First-principles data

Compound & System & Functional & Remark & Result \\
\hline
clean (0001) facet of Ru & reaction [C4H9S]* + Hf(OtBu)4 → OtBu* + [C4H9S]Hf(OtBu)3 (Hf(OtBu)4 = tetrakis(tert-butoxo)hafnium) at a full inhibitor layer of butanethiol (bound by BuSH → C4H9S* + ½ H2; 5.7 per nm²), in-plane cell area 1.57 nm² & rev-vdW-DF2//r2SCAN+rVV10 & not checked against measurements; a surface atom is drawn up, over an unknown barrier; an inhibitor lifts off the surface, over an unknown barrier; from a constrained structure, not a true saddle & apparent activation energy relative to the separated reactants 7.83 eV; activation barrier from the adsorbed state 8.49 eV \\
amorphous Si3N4 with 4.3 NH2 and 4.3 NH per nm² & reaction N-H* + MoO2Cl2 → N-MoO2Cl* + HCl at a full inhibitor layer of methanesulfonic acid (bound by MeSO3H + NH2* → CH3SO3* + NH3; 3.4 per nm²), less one molecule per cell,, 1.16 nm² cell & ωB97M-V//r2SCAN+rVV10 & not checked against measurements; its edge-sharing tetrahedra may be unusually reactive; one patch of a glass that a learned potential made; the slab has a lower form & apparent activation energy relative to the separated reactants 0.68 eV; activation barrier from the adsorbed state 1.73 eV; reaction energy with the products still adsorbed, referenced to the separated reactants -0.18 eV; energy of the separated products relative to the separated reactants 0.16 eV \\
clean (111) facet of Cu & reaction Ru(EtCp)2 → C14H17Ru* + H* (by C-H scission; Ru(EtCp)2 = bis(ethylcyclopentadienyl)ruthenium) at a full inhibitor layer of CF3COOH (bound by CF3COOH → C2O2F3* + ½ H2; 6.1 per nm²), less one molecule per cell,, in-plane cell area 1.48 nm² & r2SCAN+rVV10 & not checked against measurements & apparent activation energy relative to the separated reactants 0.48 eV; ΔE$_{TS}$ = E$_{TS}$(with inhibitor) − E$_{TS}$(without inhibitor), best site on each surface 0.53 eV; reaction energy with the products still adsorbed, referenced to the separated reactants 0.33 eV \\
amorphous SiO2 of low density & reaction Si-O + H2O → Si-OH + H-O of one molecule with one Si-O bond, lowest found in a search over such bonds & r2SCAN on r2SCAN+rVV10 geometries & barely checked against measurements; the glass is a bond-switching model; probably about 0.2 eV too low, to judge by coupled cluster on molecules & energy of the activated complex relative to the free gas and the bare glass 0.56 eV \\
clean (110) facet of W & reaction [S]* + Mo(C6H6)2 → [S]Mo(C6H6)* + C6H6 at a full inhibitor layer of butanethiol (bound by BuSH → C4H9* + S* + ½ H2; 2.7 per nm²), in-plane cell area 1.48 nm² & r2SCAN+rVV10 & not checked against measurements; a structure isn't fully relaxed; an unconfirmed saddle & apparent activation energy relative to the separated reactants 1.72 eV \\
clean (0001) facet of Co & reaction CoCp2 → Co(C5H5)* + C5H5* (CoCp2 = bis(cyclopentadienyl)cobalt) at a full inhibitor layer of acetylacetone (enol) (bound by Hacac → C5H7O2* + ½ H2; 2.7 per nm²), in-plane cell area 1.47 nm² & rev-vdW-DF2//r2SCAN+rVV10 & not checked against measurements; a structure isn't fully relaxed; a surface atom is drawn up, over an unknown barrier; from a constrained structure, not a true saddle; the inhibitors move aside, over an unknown barrier & apparent activation energy relative to the separated reactants 4.47 eV; activation barrier from the adsorbed state 5.06 eV; ΔE$_{TS}$ = E$_{TS}$(with inhibitor) − E$_{TS}$(without inhibitor), best site on each surface 5.34 eV \\
amorphous Al2O3 with 7.2 OH per nm² & reaction O-H* + Ru(EtCp)2 → O-Ru(EtCp)* + EtCpH (Ru(EtCp)2 = bis(ethylcyclopentadienyl)ruthenium) at a full inhibitor layer of ethanol (bound by EtOH + OH* → C2H5O* + H2O; 5.4 per nm²), 1.11 nm² cell & r2SCAN+rVV10 & not checked against measurements; a higher saddle may lie on the way; from a constrained structure, not a true saddle; one patch of a glass that a learned potential made; the slab has a lower form & apparent activation energy relative to the separated reactants 3.68 eV; activation barrier from the adsorbed state 4.45 eV; ΔE$_{TS}$ = E$_{TS}$(with inhibitor) − E$_{TS}$(without inhibitor), best site on each surface 2.82 eV \\
clean (110) facet of Mo & reaction Mo(CO)6 → Mo(CO)5* + CO* at a full inhibitor layer of methanethiol (bound by MeSH → CH3S* + ½ H2; 7.8 per nm²), less one molecule per cell,, in-plane cell area 1.54 nm² & optB88-vdW//r2SCAN+rVV10 & not checked against measurements; from a constrained structure, not a true saddle; other bonds change too; the inhibitors move aside, over an unknown barrier & apparent activation energy relative to the separated reactants 1.53 eV; activation barrier from the adsorbed state 2.14 eV; ΔE$_{TS}$ = E$_{TS}$(with inhibitor) − E$_{TS}$(without inhibitor), best site on each surface 5.85 eV \\
OH-terminated a-MoO$_{3}$ (4.1 OH/nm²) as a model for molybdenum native oxide & reaction [C4H9O3P]H* + MoO2Cl2 → [C4H9O3P]MoO2Cl* + HCl at a full inhibitor layer of butylphosphonic acid (bound by BuPO3H2 + OH* → PC4H10O3* + H2O; 3.4 per nm²), in-plane cell area 1.46 nm² & ωB97M-V//r2SCAN+rVV10 & not checked against measurements; from a constrained structure, not a true saddle; one patch of a glass that a learned potential made & apparent activation energy relative to the separated reactants -0.25 eV; activation barrier from the adsorbed state 0.49 eV \\
TiN(100) (clean surface) & reaction Ru(EtCp)(dmpd) → Ru(EtCp)* + dmpd* (Ru(EtCp)(dmpd) = (2,4-dimethylpentadienyl)(ethylcyclopentadienyl)ruthenium) at a full inhibitor layer of bis(dimethylamino)dimethylsilane (bound by SiMe2(NMe2)2 → SiC4H12N* + C2H6N*; 1.1 per nm²), less one molecule per cell,, in-plane cell area 1.78 nm² & rev-vdW-DF2//r2SCAN+rVV10 & not checked against measurements; from a constrained structure, not a true saddle & apparent activation energy relative to the separated reactants 1.52 eV; ΔE$_{TS}$ = E$_{TS}$(with inhibitor) − E$_{TS}$(without inhibitor), best site on each surface 1.14 eV \\
OH-terminated amorphous HfO$_{2}$ (6.7 OH nm⁻²) & reaction Hf(NMe2)4 → HfC8H24N4(H)* (in which the surface's O-H bond parts, with what it took from the surface in brackets; Hf(NMe2)4 = tetrakis(dimethylamido)hafnium) at a full inhibitor layer of methanethiol (bound by MeSH + OH* → CH3S* + H2O; 3.3 per nm²), in-plane cell area 1.19 nm² & ωB97M-V//r2SCAN+rVV10 & not checked against measurements; from a constrained structure, not a true saddle; one patch of a glass that a learned potential made & apparent activation energy relative to the separated reactants -1.32 eV; ΔE$_{TS}$ = E$_{TS}$(with inhibitor) − E$_{TS}$(without inhibitor), best site on each surface 1.32 eV \\
clean (111) facet of Pt & reaction MoCl5 → MoCl4* + Cl* at a full inhibitor layer of trimethoxy(propyl)silane (bound by Si(nPr)(OMe)3 → SiC6H15O3* + ½ H2; 1.8 per nm²), in-plane cell area 1.67 nm² & r2SCAN+rVV10 & not checked against measurements; the inhibitors move aside, over an unknown barrier; the top may be a constrained point on the way into the layer & apparent activation energy relative to the separated reactants -1.30 eV; ΔE$_{TS}$ = E$_{TS}$(with inhibitor) − E$_{TS}$(without inhibitor), best site on each surface 1.80 eV \\
Si-rich hydrogenated amorphous silicon nitride (a-SiN:H, 13 at.% H, Si$_{52}$N$_{56}$H$_{16}$ supercell) & reaction Si-N + HF → Si-F + H-N of one molecule with one Si-N bond, one typical bond, r = 1.75 Å, θ(Si–N–Si) = 118°/127° to it, nearest neighbors of attacked Si: 4 N, of leaving N: 3 Si & r2SCAN on r2SCAN+rVV10 geometries & barely checked against measurements; the glass is a bond-switching model; probably about 0.2 eV too low, to judge by coupled cluster on molecules; the attacked bond doesn't fully break; a higher saddle may lie on the way & energy of the activated complex relative to the free gas and the bare glass 1.18 eV; activation barrier ΔE‡ referenced to the molecule's most stable precursor state at the bond 1.64 eV \\
hydrogenated amorphous silicon carbon nitride (SiCN:H) with 39 at.% H (model composition Si$_{36}$N$_{22}$C$_{28}$H$_{54}$) & reaction Si-CH3 + CH3OH → Si-OCH3 + CH4 of one molecule with one Si-CH3 bond, for one representative 1.87 Å Si–C bond, attacked Si coordinated by 1 N and 3 C, leaving C by 3 H and 1 Si, at 111°, 111° and 112° to the breaking bond & r2SCAN on r2SCAN+rVV10 geometries & barely checked against measurements; the glass is a bond-switching model; probably about 0.2 eV too low, to judge by coupled cluster on molecules & energy of the activated complex relative to the free gas and the bare glass 2.14 eV; activation barrier ΔE‡ referenced to the molecule's most stable precursor state at the bond 2.40 eV \\
Si(100)-(2×1), with one H on each dimer atom & reaction Mo(NMe2)4 → Mo(NMe2)3* + NMe2* (opening one of the surface's Si-Si bonds; Mo(NMe2)4 = tetrakis(dimethylamido)molybdenum), 1.18 nm² cell & rev-vdW-DF2//r2SCAN+rVV10 & r2SCAN+rVV10 missed its lab check on barriers; a higher saddle may lie on the way; a structure isn't fully relaxed; an unconfirmed saddle & apparent activation energy relative to the separated reactants 0.32 eV \\
low-k organosilicate glass (SiCOH) with a 1:3 CH3:Si ratio (Si$_{30}$C$_{10}$O$_{55}$H$_{30}$ supercell) & reaction Si-O + NH3 → Si-NH2 + H-O of one molecule with one Si-O bond, for one 1.62 Å Si–O bond chosen for its low-energy transition state, attacked Si coordinated by 4 O, leaving O by 2 Si, Si–O–Si angle 122° & rev-vdW-DF2 on r2SCAN+rVV10 geometries & barely checked against measurements; the glass is a bond-switching model; probably about 0.2 eV too low, to judge by coupled cluster on molecules & energy of the activated complex relative to the free gas and the bare glass 0.76 eV \\